With vdW-DF-cx, we obtain for tetragonal PtS4Y5 in I4/mmm, tetragonal (remark: doubtful: it includes the strain energy of another functional's geometry) a formation energy from the elements of -2.07 eV per atom.
Calculations on the tetragonal Cd3Mg2Se2Te3 (100) surface in I-4m2, tetragonal (4.5 Å slab) with optPBE-vdW yield a valence band maximum below the vacuum level of 5.79 eV.
With DFT (r2SCAN), we obtain for the (010) surface of LaCu2F6 in C2/m (6.1 Å film) a valence band maximum below the vacuum level of 4.98 eV.
With DFT (r2SCAN), we obtain for substitutional Bi on the Cd site (next to 4 Se) in monoclinic Cd4MgS3Se2 in Cm, monoclinic (substituted fraction x = 1/12) a total magnetic moment per cell of 1 Bohr magnetons and a maximum spin magnetic moment on a single atom of 0.324 Bohr magnetons.
Calculations on orthorhombic AlInN4Sc2 in Cmmm, orthorhombic with revTPSS yield a computed largest energy gap near the Fermi level of 0.938 eV and a computed highest occupied to lowest unoccupied eigenvalue gap of 0.938 eV.
With hybrid DFT (HSE06), we obtain for the (110) surface of EuHg in Pm-3m (8.1 Å film) a spin polarisation of the electronic states near the Fermi level of -1.92 % and a maximum spin magnetic moment on a single atom of 7.049 Bohr magnetons.
Calculations on triclinic CsHg3RbS8Sn2 in P1, triclinic with HISS+SOC yield a volume per atom of 30.8 Å^3/atom.
With DFT-PBEsol, we obtain for substitutional Fe on the Ru site in orthorhombic NiRhRuTa in Pmmm, orthorhombic (substituted fraction x = 1/8) a ΔE_sub of 0.16 eV.
With DFT (r2SCAN), we obtain for tetragonal CaIr2Nb2 in I4/mmm, tetragonal a volume per atom of 20.6 Å^3/atom.
Calculations on a neutral vacant Br site in triclinic Br2I2Zr in P-1, triclinic (30-atom host supercell) with r2SCAN+D3(BJ) yield a total magnetic moment per cell of 1 Bohr magnetons and a maximum spin magnetic moment on a single atom of 0.330 Bohr magnetons.
Calculations on a sheet of Ca2MnI6 in R-3 (1 layer) with optB88-vdW yield a maximum spin magnetic moment on a single atom of 4.590 Bohr magnetons.
With DFT (r2SCAN), we obtain for a neutral vacant F site (site 1 of 3) in monoclinic CrF5Sr in C2/c, monoclinic (28-atom supercell, referenced to the pure elements) an E_f of 5.51 eV.
With hybrid DFT (HSE06), we obtain for substitutional K on the Cs site (6-fold site) in monoclinic Cs3F6Ir in C2/m, monoclinic (substituted fraction x = 1/9) a computed largest energy gap near the Fermi level of 4.546 eV and a computed highest occupied to lowest unoccupied eigenvalue gap of 4.546 eV.
With SG4, we obtain for a neutral vacant Ta site (site 1 of 2) in tetragonal C6HfTa2V3 in P4mm, tetragonal (48-atom supercell, referenced to the pure elements) (remark: doubtful: it includes the strain energy of another functional's geometry) an E_f of 5.44 eV.
With SOGGA, we obtain for monoclinic Hg2SSe in Cm, monoclinic a G_VRH of 14.23 GPa, an aggregate Young's modulus Y (VRH) of 39.37 GPa, a highest zone-center phonon frequency of the computed cell of 262.7 cm-1, an excess enthalpy over a mechanical mixture of P63mc HgSe and P63mc HgS of 5.416 meV atom⁻¹, a Poisson's ratio from the Hill-averaged bulk and shear moduli of 0.383 and a polycrystalline P-wave velocity of 3.082 km/s.
With WC, we obtain for the hexagonal AsAuSr (11-20) surface in P-6m2, hexagonal (4.4 Å slab) (remark: doubtful: it includes the strain energy of another functional's geometry) a specific surface energy of 0.99 J m-2.